Calculated properties

## GaAlP2 (P21/m), (001) surface, 12.9 Å film
HISS results
remark: doubtful: it includes the strain energy of another functional's geometry
γ_surf: 0.45 J/m^2

## Fe₃Ge₂ (R-3m), (10-11) facet, slab thickness = 8.3 Å
r²SCAN results
magnetic moment per atom: 1.49 μB/atom

## Mg2AgGaS4 (I-42m)
r²SCAN results
directionally averaged hole effective mass (harmonic mean): 2.005 m₀
median photon energy of the optical transitions: 7.043 eV

## CoNi₄Cu₃ (P1)
GGA-PBEsol results
magnetic moment per atom: 0.44 μB/atom

## BeZn₂Hg₂Te₅ (Pm)
GGA-PBEsol results
directionally averaged hole effective mass (harmonic mean): 0.106 m₀
median photon energy of the optical transitions: 3.623 eV
E_mix (ref. BeZn₄Te₅ and BeHg₄Te₅, both R3m): 7.484 meV atom⁻¹

## Mg₃V₂O₈ (magnesium orthovanadate) (Cmce), substitutional Ge on the vanadium site (Ge_V), 1 in every 4 substituted
PBEsol+SOC results
total spin magnetic moment of the cell: 1 μB
largest on-site spin moment: 0.263 μB
max. abs. orbital moment on a single atom: 0.003 μB

## AlB₅P₄As₂ (P3m1), neutral vacant As site (VAs) (3-fold site), 36-atom cell, chemical potentials of the pure elements
SCAN results
remark: doubtful: it includes the strain energy of another functional's geometry
defect formation energy: 2.83 eV

## YAuGa6 (P4/mmm), Pd substituting for Au, 1 in 4
r²SCAN results
D(E) averaged from about 0.4 eV below to about 0.4 eV above E_F: 0.260 states/eV per atom

## Ga₂BP₃ (P3m1), neutral vacant B site (VB) (site 1 of 2), supercell size: 48 atoms
HSE results
remark: doubtful
calculated maximum gap around the Fermi energy: 0.246 eV
total spin magnetic moment of the cell: 1 μB

## Ba₃Pd₂Cu₂ (C2/m), (010) facet, slab thickness = 10.9 Å
vdW-DF2 results
remark: doubtful: it includes the strain energy of another functional's geometry
γ_surf: 0.61 J/m^2

## Ce₂Ru₂Al, (010) slab, ~10 Å thick
HSE results
calculated energy band gap: 0.00 eV

## LuLaO₂ (R-3m), (11-20) facet, slab thickness = 10.1 Å
SG4 results
work function φ: 2.80 eV

## AgCu₈ (R-3)
EAM (force field) results
C44: 40.52 GPa
Voigt-Reuss-Hill Poisson ratio ν_VRH: 0.359
longitudinal acoustic velocity (polycrystalline average): 4.714 km/s
polycrystalline transverse sound velocity: 2.209 km/s
θ_D^el: 318.8 K

## TaNbVO₆ (Cm)
AK13 results
calculated energy band gap: 1.08 eV

## TaS₂ (tantalum disulfide) (Cm)
DFT-LDA results
D(E) averaged from about 0.4 eV below to about 0.4 eV above E_F: 0.523 states/eV per atom

## Co₃PtNi₂ (P3m1), (11-20) facet, slab thickness = 7.7 Å
HSE results
calculated energy band gap: 0.00 eV